* Zr-Ag-Zn compound Zr4AgZn5 [P4/mmm]: r2SCAN meta-GGA reflectivity (450 nm) 52 %, reflectivity (550 nm) 57 %, reflectivity (633 nm) 55 %, reflectivity (650 nm) 55 %
* mercury manganese selenide (HgMnSe2) [R-3m]: r²SCAN+rVV10 reflectivity (450 nm) 43 %, reflectivity (550 nm) 44 %, reflectivity (633 nm) 44 %, reflectivity (650 nm) 44 %
* yttrium hafnium zirconium phosphide (Y2HfZrP4) [P2/m]: r2SCAN meta-GGA reflectivity (450 nm) 39 %, reflectivity (550 nm) 32 %, reflectivity (633 nm) 29 %, reflectivity (650 nm) 29 %
* Sc-Rh-Al compound ScRh4Al3 [P4/mmm]: r2SCAN meta-GGA reflectivity (450 nm) 43 %, reflectivity (550 nm) 50 %, reflectivity (633 nm) 49 %, reflectivity (650 nm) 48 %
* Sr-Ag-Zn-Ga compound Sr2Ag3ZnGa4 [P-4m2]: r2SCAN meta-GGA reflectivity (450 nm) 63 %, reflectivity (550 nm) 68 %, reflectivity (633 nm) 71 %, reflectivity (650 nm) 72 %
* lanthanum nickel germanide (La2NiGe2) [C2/m]: r2SCAN meta-GGA reflectivity (450 nm) 43 %, reflectivity (550 nm) 45 %, reflectivity (633 nm) 45 %, reflectivity (650 nm) 46 %
* yttrium palladium phosphide (YPd6P4) [P-6m2]: r2SCAN meta-GGA reflectivity (450 nm) 37 %, reflectivity (550 nm) 43 %, reflectivity (633 nm) 50 %, reflectivity (650 nm) 51 %
* V3AuC [Pm-3m]: r2SCAN meta-GGA reflectivity (450 nm) 52 %, reflectivity (550 nm) 55 %, reflectivity (633 nm) 58 %, reflectivity (650 nm) 59 %
* Ti3Ru4Ge [Pmmm]: r2SCAN meta-GGA reflectivity (450 nm) 59 %, reflectivity (550 nm) 58 %, reflectivity (633 nm) 58 %, reflectivity (650 nm) 58 %
* strontium palladium gold antimonide (Sr2PdAu3Sb4) [P-4m2]: r²SCAN+rVV10 reflectivity (450 nm) 47 %, reflectivity (550 nm) 43 %, reflectivity (633 nm) 43 %, reflectivity (650 nm) 44 %
* strontium americium vanadium oxide (Sr2AmVO6) [Fm-3m]: r2SCAN meta-GGA reflectivity (450 nm) 15 %, reflectivity (550 nm) 8 %, reflectivity (633 nm) 8 %, reflectivity (650 nm) 9 %
* barium strontium antimonide (BaSrSb2) [Cm]: r²SCAN+rVV10 reflectivity (450 nm) 36 %, reflectivity (550 nm) 34 %, reflectivity (633 nm) 33 %, reflectivity (650 nm) 33 %
* Y-Ru-Sn compound Y2RuSn [P4/mmm]: r2SCAN meta-GGA reflectivity (450 nm) 51 %, reflectivity (550 nm) 54 %, reflectivity (633 nm) 55 %, reflectivity (650 nm) 54 %
* TiNbMnFe [F-43m]: r2SCAN meta-GGA reflectivity (450 nm) 63 %, reflectivity (550 nm) 62 %, reflectivity (633 nm) 59 %, reflectivity (650 nm) 59 %
* Ba-Zn-Bi compound Ba2ZnBi5 [I4mm]: r²SCAN+rVV10 reflectivity (450 nm) 54 %, reflectivity (550 nm) 59 %, reflectivity (633 nm) 67 %, reflectivity (650 nm) 68 %
* Ni7ZnSb2As2 [I4/mmm]: r2SCAN meta-GGA reflectivity (450 nm) 57 %, reflectivity (550 nm) 61 %, reflectivity (633 nm) 64 %, reflectivity (650 nm) 66 %
* Mg-Hf-Al compound Mg2HfAl5 [I4/mmm]: r2SCAN meta-GGA reflectivity (450 nm) 66 %, reflectivity (550 nm) 65 %, reflectivity (633 nm) 66 %, reflectivity (650 nm) 66 %
* Ta2Co3 [Fdd2]: r2SCAN meta-GGA reflectivity (450 nm) 61 %, reflectivity (550 nm) 62 %, reflectivity (633 nm) 63 %, reflectivity (650 nm) 63 %
* LiBa2Cu3Sb4 [P-4m2]: r2SCAN meta-GGA reflectivity (450 nm) 40 %, reflectivity (550 nm) 32 %, reflectivity (633 nm) 31 %, reflectivity (650 nm) 32 %
* Ca-Pd-Ga compound Ca3Pd4Ga2 [C2/m]: r2SCAN meta-GGA reflectivity (450 nm) 48 %, reflectivity (550 nm) 56 %, reflectivity (633 nm) 61 %, reflectivity (650 nm) 63 %
* titanium selenide (TiSe2) [R-3m]: r²SCAN+rVV10 reflectivity (450 nm) 27 %, reflectivity (550 nm) 28 %, reflectivity (633 nm) 46 %, reflectivity (650 nm) 48 %
* Ba-Au-Zn-Sn compound Ba2AuZnSn2 [P-6m2]: r2SCAN meta-GGA reflectivity (450 nm) 27 %, reflectivity (550 nm) 49 %, reflectivity (633 nm) 51 %, reflectivity (650 nm) 51 %
* WNi12Sn3 [P4/mmm]: r2SCAN meta-GGA reflectivity (450 nm) 56 %, reflectivity (550 nm) 59 %, reflectivity (633 nm) 64 %, reflectivity (650 nm) 65 %
* Ba-Fe-Ga compound BaFe2Ga9 [P6/mmm]: r2SCAN meta-GGA reflectivity (450 nm) 59 %, reflectivity (550 nm) 63 %, reflectivity (633 nm) 61 %, reflectivity (650 nm) 60 %
* strontium tin germanide (Sr2SnGe) [P2_1/m]: r2SCAN meta-GGA reflectivity (450 nm) 44 %, reflectivity (550 nm) 45 %, reflectivity (633 nm) 41 %, reflectivity (650 nm) 40 %
* SrAuSn [P-6m2]: r2SCAN meta-GGA reflectivity (450 nm) 42 %, reflectivity (550 nm) 50 %, reflectivity (633 nm) 62 %, reflectivity (650 nm) 62 %
* WNi9Al2 [P4/mmm]: r2SCAN meta-GGA reflectivity (450 nm) 60 %, reflectivity (550 nm) 62 %, reflectivity (633 nm) 64 %, reflectivity (650 nm) 64 %
* MgHfPd4Zn2 [P4/mmm]: r2SCAN meta-GGA reflectivity (450 nm) 40 %, reflectivity (550 nm) 43 %, reflectivity (633 nm) 53 %, reflectivity (650 nm) 55 %
* Ca-Ir-Ga-Sn compound CaIrGaSn [C2/m]: r2SCAN meta-GGA reflectivity (450 nm) 43 %, reflectivity (550 nm) 47 %, reflectivity (633 nm) 55 %, reflectivity (650 nm) 56 %
* SrMg2Al9 [R-3m]: r2SCAN meta-GGA reflectivity (450 nm) 78 %, reflectivity (550 nm) 77 %, reflectivity (633 nm) 77 %, reflectivity (650 nm) 77 %
* Mg-Pd-Zn compound Mg3Pd4Zn4 [I4/mmm]: r2SCAN meta-GGA reflectivity (450 nm) 51 %, reflectivity (550 nm) 66 %, reflectivity (633 nm) 80 %, reflectivity (650 nm) 82 %
* Ag2CdGeTe2Se2 [Fmm2]: r²SCAN+rVV10 reflectivity (450 nm) 30 %, reflectivity (550 nm) 26 %, reflectivity (633 nm) 28 %, reflectivity (650 nm) 28 %